Relaxed structures from a DFT study of the etch step (*O)2SiF2 + H(g) → (*O)SiF2• + *OH (H• breaking the Si-O back bond, from the O side) on amorphous SiO2 with 4.1 F per nm²

They can include metastable forms, forms that only their symmetry keeps from distorting, and reference structures, such as a clean host or a free molecule. Many lattices were held, and may come from another functional. Learned potentials proposed many of the starting structures, and made any amorphous part.

A slab (6 F, 7 H, 54 O and 29 Si atoms, net moment 1 μB), relaxed in r2SCAN+rVV10 with the first 34 atoms held:
96
Lattice="12.0481 0 0 -0.1842 12.0409 0 0 0 25" pbc="T T F"
H 6.495 8.504 6
H 1.397 2.37 6.221
H 5.891 4.253 6.189
H 11.44 11.547 6.235
O 0.269 11.591 6.618
O 0.771 2.226 6.933
O 8.161 3.645 7.092
H 10.633 4.226 7.212
Si 6.606 3.958 7.436
Si 6.571 8.685 7.449
Si 0.771 0.764 7.654
O 7.192 10.182 7.744
H 2.94 4.14 7.884
Si 9.444 3.98 8.027
O 5.941 2.668 8.148
O 7.549 7.546 8.092
O 5.076 8.57 8.086
O 2.237 0.405 8.21
O 6.488 5.182 8.481
O 9.145 0.083 8.704
O 11.695 0.874 8.784
O 9.067 5.368 8.81
O 3.884 10.753 8.875
O 9.703 2.679 8.951
Si 7.654 6.183 8.968
Si 7.948 10.878 9.001
Si 3.326 0.06 9.347
Si 10.2 1.178 9.301
Si 4.285 9.267 9.312
O 8.806 9.659 9.647
O 2.968 8.441 9.835
O 6.863 11.426 10.101
O 5.329 9.28 10.562
O 2.308 11.819 10.685
Si 3.013 4.297 9.329
O 3.007 5.892 9.467
O 4.471 1.164 9.659
Si 5.36 2.516 9.662
O 4.383 3.749 9.99
O 1.805 3.588 10.147
O 7.305 6.458 10.518
Si 2.847 7.024 10.578
O 6.539 2.623 10.782
O 10.347 1.099 10.903
Si 9.182 9.48 11.223
O 1.403 6.796 11.286
O 10.662 10.022 11.494
O 11.738 3.283 11.554
O 4.128 7.035 11.588
Si 1.308 3.315 11.669
O 9.008 7.963 11.737
Si 7.103 11.496 11.709
O 9.049 3.185 11.759
Si 10.461 2.368 11.914
Si 4.97 8.398 11.921
Si 7.614 2.445 11.978
Si 7.663 7.083 11.956
Si 2.001 0.29 12.134
O 7.961 0.87 12.054
O 8.145 10.348 12.101
O 1.966 1.923 12.215
O 0.312 11.823 12.343
O 6.406 7.953 12.522
O 1.717 4.578 12.634
Si 1.179 6.116 12.748
O 5.847 11.363 12.729
Si 11.414 10.611 12.797
O 3.996 9.262 12.875
O 7.984 5.921 13.024
O 11.71 6.102 13.35
O 0.245 9.361 13.325
O 2.739 11.613 13.26
O 10.725 1.832 13.405
O 7.096 2.812 13.473
O 1.928 7.184 13.733
O 10.363 11.253 13.871
Si 3.355 10.281 13.963
Si 1.137 8.483 14.356
Si 5.896 11.387 14.373
Si 10.267 0.707 14.458
Si 8.533 5.677 14.508
F 9.179 4.238 14.583
O 8.741 1.052 14.843
Si 7.377 1.922 14.815
F 7.123 10.524 14.849
O 6.187 0.842 14.937
Si 11.293 6.499 14.888
O 9.696 6.718 14.922
O 2.271 9.497 14.887
O 4.543 10.748 14.941
O 0.055 7.821 15.379
F 7.358 5.776 15.532
F 11.139 0.849 15.758
F 11.678 5.307 15.838
F 7.306 2.875 16.054
H 10.349 7.924 17.693

A slab (6 F, 7 H, 54 O and 29 Si atoms, net moment 1 μB), relaxed in r2SCAN+rVV10 with the first 34 atoms held:
96
Lattice="12.0481 0 0 -0.1842 12.0409 0 0 0 25" pbc="T T F"
H 6.495 8.504 6
H 1.397 2.37 6.221
H 5.891 4.253 6.189
H 11.44 11.547 6.235
O 0.269 11.591 6.618
O 0.771 2.226 6.933
O 8.161 3.645 7.092
H 10.633 4.226 7.212
Si 6.606 3.958 7.436
Si 6.571 8.685 7.449
Si 0.771 0.764 7.654
O 7.192 10.182 7.744
H 2.94 4.14 7.884
Si 9.444 3.98 8.027
O 5.941 2.668 8.148
O 7.549 7.546 8.092
O 5.076 8.57 8.086
O 2.237 0.405 8.21
O 6.488 5.182 8.481
O 9.145 0.083 8.704
O 11.695 0.874 8.784
O 9.067 5.368 8.81
O 3.884 10.753 8.875
O 9.703 2.679 8.951
Si 7.654 6.183 8.968
Si 7.948 10.878 9.001
Si 3.326 0.06 9.347
Si 10.2 1.178 9.301
Si 4.285 9.267 9.312
O 8.806 9.659 9.647
O 2.968 8.441 9.835
O 6.863 11.426 10.101
O 5.329 9.28 10.562
O 2.308 11.819 10.685
Si 3.03 4.306 9.348
O 3.067 5.899 9.511
O 4.456 1.156 9.648
Si 5.349 2.49 9.622
O 4.391 3.721 10.014
O 1.802 3.649 10.181
O 6.664 2.47 10.539
O 7.313 6.433 10.526
Si 2.862 7.041 10.608
O 10.312 1.101 10.905
Si 9.162 9.455 11.245
O 1.424 6.813 11.324
O 11.721 3.281 11.568
O 4.117 7.093 11.644
O 10.669 9.923 11.558
Si 1.287 3.358 11.694
Si 7.144 11.588 11.703
O 9.054 3.229 11.781
O 8.951 7.942 11.787
Si 10.441 2.366 11.922
Si 7.555 2.543 11.888
Si 7.648 6.993 12.002
Si 5.007 8.43 11.95
Si 1.989 0.32 12.117
O 8.177 10.422 12.092
O 7.951 0.974 12.167
O 1.946 1.952 12.21
O 0.302 11.826 12.303
O 6.416 7.906 12.553
O 1.667 4.613 12.688
O 5.868 11.477 12.703
Si 1.225 6.187 12.817
Si 11.476 10.569 12.801
O 4.141 9.364 12.942
O 7.854 5.733 13.019
O 2.749 11.68 13.242
O 0.416 9.398 13.32
O 10.69 1.806 13.404
O 11.787 6.285 13.47
O 2.069 7.239 13.752
O 10.458 11.203 13.92
Si 3.473 10.424 13.972
F 9.884 4.652 14.23
Si 8.326 4.857 14.283
Si 5.989 11.619 14.329
O 7.776 3.328 14.425
Si 1.326 8.564 14.383
Si 10.459 0.669 14.51
O 6.445 1.096 14.803
O 9.814 7.382 14.759
F 7.174 10.71 14.838
Si 11.315 6.811 14.944
O 2.446 9.592 14.915
O 4.612 11.059 14.929
O 9.023 0.994 15.176
Si 7.728 1.947 15.293
H 9.375 7.781 15.516
O 0.288 7.974 15.476
F 11.552 0.847 15.629
F 7.895 5.579 15.612
F 11.403 5.681 16.036
F 7.546 2.354 16.797
